Q: What does DFT (PBEsol) give for ordered CdS$_{0.6}$Se$_{0.4}$ (R3m) (+1.5% uniaxial strain along [0001])?
A: The a is 4.176 angstrom, the c is 52.20 angstrom, the ρ is 5.158 g cm⁻³, the ⟨d$_{NN}$⟩ is 2.562 angstrom, the smallest first-neighbour distance of sulfur is 2.533 angstrom and the maximum first-shell bond length around sulfur is 2.549 angstrom.

Task: estimate the DFT (PBE) result for Ni3Au3Sn2 (Pm) (remark: doubtful: the average over energy may be far from the value at the Fermi level itself, and can even change the other way).
Answer: mean density of states in a window of roughly ±0.2 eV centred on E$_{F}$ 0.510 states/eV per atom

Task: estimate the PET-OMAD-S (machine-learned potential) result for δ-MoN (P6$_{3}$mc) (+2.25% shear strain between [0001] and [1-100]) (remark: doubtful).
Answer: energy relative to the unstrained structure 2.159 meV/atom and shear stress 5.996 GPa

Q: What does PET-OMat-S (machine-learned potential) give for SrCo$_{2}$Ge$_{2}$ (I4/mmm)?
A: The average volume per atom is 17.9 Å3/atom.